DFT results

When KNdTe2 (R-3m, no. 166) is calculated with r2SCAN+rVV10, the vibrational contribution to the free energy at 50 K is 17 meV/atom, the vibrational contribution to the free energy at 100 K is 10 meV/atom, the vibrational contribution to the free energy at 200 K is -20 meV/atom, the vibrational contribution to the free energy at 298 K is -62 meV/atom, the vibrational contribution to the free energy at 600 K is -234 meV/atom and the vibrational contribution to the free energy at 1000 K is -523 meV/atom.
When ZnSO4·H2O (C2/c, no. 15) is calculated with r2SCAN meta-GGA, the averaged Zn self-IFC is 141 N/m, the averaged H self-IFC is 248 N/m, the averaged S self-IFC is 1235 N/m and the averaged O self-IFC is 405 N/m.
We ran r2SCAN+rVV10 on MgSeTeZn (R3m, no. 160) (remark: without LO-TO splitting) and found that its ω_max(Γ) is 276 cm^-1.
When AuS3SnY (Pnma, no. 62) (absolute temperature 300 K) is calculated with r2SCAN meta-GGA, the third-order force as a percentage of the second-order force for classical thermal displacements is 20, the % of heat-carrying phonon scattering from 4ph processes is 17 and the percentage contribution of tunneling to thermal conductivity is 11.
We ran r2SCAN + SOC on conduction-band electrons in baria (P63/mmc, no. 194) and found that its 900 K Seebeck coefficient when doped to 1e+18 carriers per cubic centimeter is -583 μV/K, its 900 K Seebeck coefficient when doped to 1e+19 carriers per cubic centimeter is -388 μV/K, its 900 K Seebeck coefficient when doped to 1e+20 carriers per cubic centimeter is -217 μV/K and its 900 K Seebeck coefficient when doped to 1e+21 carriers per cubic centimeter is -104 μV/K.
We ran HSE06 + SOC on p-type carriers in silver gallate (Pna21, no. 33) (remark: The holes are so heavy that they may hop rather than move in bands, which the calculation assumes) and found that its 600 K Seebeck coefficient when doped to 1e+18 carriers per cubic centimeter is 846 μV/K, its 600 K Seebeck coefficient when doped to 1e+19 carriers per cubic centimeter is 648 μV/K, its 600 K Seebeck coefficient when doped to 1e+20 carriers per cubic centimeter is 449 μV/K and its 600 K Seebeck coefficient when doped to 1e+21 carriers per cubic centimeter is 252 μV/K.
When InMgRh4Sc2 (P4/mmm, no. 123) is calculated with r2SCAN meta-GGA, the phonon energy at 50% accumulation of the 77 K electrical resistivity is 15 meV.
We ran r2SCAN+rVV10 on Se5Te (C2, no. 5) (remark: without LO-TO splitting) and found that its ω_max(Γ) is 231 cm^-1.
We ran r2SCAN + SOC on BaGe2Li (Pnma, no. 62) (remark: The undoped crystal's own electrons and holes change the coefficient by 10 μV/K or more up to 10²¹ per cm³ at 300 K, up to 10²¹ at 600 K and up to 10²¹ at 900 K, and the second set's often at heavier doping and lower temperature too. Those values hang on the overlap, and on giving electrons and holes the same relaxation time. r2SCAN can close a real gap. HSE06 gives these bands no gap) and found that its intrinsic σ/τ along c at 300 K is 15 ×10¹⁸ per Ω m s, its intrinsic σ/τ along c at 600 K is 17 ×10¹⁸ per Ω m s and its intrinsic σ/τ along c at 900 K is 19 ×10¹⁸ per Ω m s.
When LaCdSbO (P4/nmm) is calculated with r2SCAN meta-GGA, the average phonon frequency of the La atoms is 115 cm^-1, the average phonon frequency of the Cd atoms is 95 cm^-1, the average phonon frequency of the Sb atoms is 107 cm^-1 and the average phonon frequency of the O atoms is 316 cm^-1.
We ran r2SCAN+rVV10 and r2SCAN on As2BaSrZn (Cmc21, no. 36) and found that its maximum thickness-shear electromechanical coupling coefficient k² is 21.3 %, its max. e31,f (clamped film) is 1.43 C/m² and its maximum energy harvesting figure of merit is 11.2 GPa.
We ran r2SCAN+rVV10 on CrP2S6 (R3, no. 146) (absolute temperature 600 K) and found that its 50% thermal conductivity accumulation frequency is 56 cm^-1 and its 90% thermal conductivity accumulation frequency is 118 cm^-1.